Computed values

## KO₆Te₂Y (Pnma, no. 62)
HSE06, corrected for spin-orbit coupling results
calculated least direct gap: 4.42 eV

## 2H-stannic sulfide
r2SCAN+D4 results
remark: the highest of several in any direction
LO phonon at Γ: 359 cm⁻¹